First-principles data

## Li2LaSb (Fm-3m)
isotropic Eliashberg theory in PBEsol results
superconducting transition temperature from isotropic Eliashberg theory: 0.5 K